Computed values

(111)-oriented rock-salt MgO/ZnO superlattice, repeating sequence of 2 then 1 cation planes, unstressed cell by DFT (PBEsol) (remark: not checked against measurements) → total energy referenced to 0.667 NaCl-type MgO plus 0.333 wurtzite-type ZnO 70.9 meV per formula unit